Computed values

Within anisotropic Eliashberg theory in r²SCAN, tetragonal Zr2Nb4In (P4/nmm) is found to have a superconducting temperature by anisotropic Eliashberg theory in r2SCAN of 11.7 K.
Within anisotropic Eliashberg theory in r²SCAN, Hf3Ti2TaN6 (P-6m2) is found to have a superconducting temperature by anisotropic Eliashberg theory in r2SCAN of 14.1 K.
Zr4N3H (R3m) was studied in anisotropic Eliashberg theory in r²SCAN, where its superconducting temperature by anisotropic Eliashberg theory in r2SCAN equals 0.5 K.
orthorhombic Sc2Pt3Si2 (Pbam) was studied in anisotropic Eliashberg theory in r²SCAN, where its superconducting temperature by anisotropic Eliashberg theory in r2SCAN equals 0.0 K.
tetragonal LaPt2B2C (I4/mmm) was studied in anisotropic Eliashberg theory in r²SCAN, where its superconducting temperature by anisotropic Eliashberg theory in r2SCAN equals 12.1 K. When it is measured, the superconducting temperature is 10 K (LuNi2B2C type).
trigonal Ti3Nb2CN4 (P-3m1) was studied in anisotropic Eliashberg theory in r²SCAN, where its superconducting temperature by anisotropic Eliashberg theory in r2SCAN equals 2.9 K.
Nd2NiRh3Ge4 (P-4m2) was studied in anisotropic Eliashberg theory in r²SCAN, where its superconducting temperature by anisotropic Eliashberg theory in r2SCAN equals 5.1 K.
Within anisotropic Eliashberg theory in r²SCAN, monoclinic Hf3TiNbN5 (Cm) is found to have a superconducting temperature by anisotropic Eliashberg theory in r2SCAN of 10.3 K.
Within anisotropic Eliashberg theory in r²SCAN, Rh6Sn5Bi (P-6) is found to have a superconducting temperature by anisotropic Eliashberg theory in r2SCAN of 0.0 K.
Within anisotropic Eliashberg theory in r²SCAN, tetragonal Zr2Nb2In (I4/mmm) is found to have a superconducting temperature by anisotropic Eliashberg theory in r2SCAN of 5.4 K.
cubic SrBi3 (Pm-3m) was studied in anisotropic Eliashberg theory in r²SCAN, where its superconducting temperature by anisotropic Eliashberg theory in r2SCAN equals 4.9 K. Experiment gives SrBi3 (Pm-3m) a superconducting temperature of 5.62 K (L1_2).
Within anisotropic Eliashberg theory in r²SCAN, orthorhombic Pd5Al3 (Pbam) is found to have a superconducting temperature by anisotropic Eliashberg theory in r2SCAN of 0.0 K.
monoclinic TbScSe2 (C2/m) was studied in anisotropic Eliashberg theory in r²SCAN, where its superconducting temperature by anisotropic Eliashberg theory in r2SCAN equals 8.5 K.
tetragonal Cu5CdSn2Te4Se4 (P-42m) was studied in anisotropic Eliashberg theory in r²SCAN, where its superconducting temperature by anisotropic Eliashberg theory in r2SCAN equals 0.0 K.
Within anisotropic Eliashberg theory in r²SCAN, CrB-type TaB is found to have a superconducting temperature by anisotropic Eliashberg theory in r2SCAN of 0.0 K. Experiment gives it a superconducting temperature of 4 K.
rhombohedral Sc3SiB5 (R32) was studied in anisotropic Eliashberg theory in r²SCAN, where its superconducting temperature by anisotropic Eliashberg theory in r2SCAN equals 0.0 K.
cubic Ni2AlSi (Fm-3m) was studied in anisotropic Eliashberg theory in r²SCAN, where its superconducting temperature by anisotropic Eliashberg theory in r2SCAN equals 0.5 K.
Within anisotropic Eliashberg theory in r²SCAN, Zr8ON7 (Fm-3m) is found to have a superconducting temperature by anisotropic Eliashberg theory in r2SCAN of 12.8 K.
Within anisotropic Eliashberg theory in r²SCAN, rhombohedral ZrNb6 (R-3) is found to have a superconducting temperature by anisotropic Eliashberg theory in r2SCAN of 19.4 K. In the lab, ZrNb6 (phase not stated) shows a superconducting temperature of 10.8 K.
monoclinic ScHf5N5 (C2/m) was studied in anisotropic Eliashberg theory in r²SCAN, where its superconducting temperature by anisotropic Eliashberg theory in r2SCAN equals 2.3 K.
Within anisotropic Eliashberg theory in r²SCAN, CoBe8Ga (R-3m) is found to have a superconducting temperature by anisotropic Eliashberg theory in r2SCAN of 1.4 K.
Within anisotropic Eliashberg theory in r²SCAN, trigonal ZrNb2C3 (P-3m1) is found to have a superconducting temperature by anisotropic Eliashberg theory in r2SCAN of 11.0 K.
hexagonal Au2In3 (P63/mmc) was studied in anisotropic Eliashberg theory in r²SCAN, where its superconducting temperature by anisotropic Eliashberg theory in r2SCAN equals 0.5 K.
orthorhombic Ba2Pt2Au (Immm) was studied in anisotropic Eliashberg theory in r²SCAN, where its superconducting temperature by anisotropic Eliashberg theory in r2SCAN equals 0.3 K.
cubic Tb3Al (Pm-3m) was studied in anisotropic Eliashberg theory in r²SCAN, where its superconducting temperature by anisotropic Eliashberg theory in r2SCAN equals 4.5 K.
Within anisotropic Eliashberg theory in r²SCAN, PdTe2 (Pnnm) is found to have a superconducting temperature by anisotropic Eliashberg theory in r2SCAN of 1.4 K. Experiment gives PdTe2 (C6, P-3m1) a superconducting temperature of 1.69 K.
tetragonal SrPt2B2C (I4/mmm) was studied in anisotropic Eliashberg theory in r²SCAN, where its superconducting temperature by anisotropic Eliashberg theory in r2SCAN equals 0.0 K.
Within anisotropic Eliashberg theory in r²SCAN, orthorhombic CaIrGa4 (Pmma) is found to have a superconducting temperature by anisotropic Eliashberg theory in r2SCAN of 0.2 K.
rhombohedral Hf6NbN7 (R-3) was studied in anisotropic Eliashberg theory in r²SCAN, where its superconducting temperature by anisotropic Eliashberg theory in r2SCAN equals 17.3 K.
Within anisotropic Eliashberg theory in r²SCAN, TiC4 (R-3m) is found to have a superconducting temperature by anisotropic Eliashberg theory in r2SCAN of 0.8 K.
tetragonal TiPt6Sn (I4/mmm) was studied in anisotropic Eliashberg theory in r²SCAN, where its superconducting temperature by anisotropic Eliashberg theory in r2SCAN equals 0.0 K.
Within anisotropic Eliashberg theory in r²SCAN, rhombohedral Sc8ZrN6 (R-3) is found to have a superconducting temperature by anisotropic Eliashberg theory in r2SCAN of 0.0 K.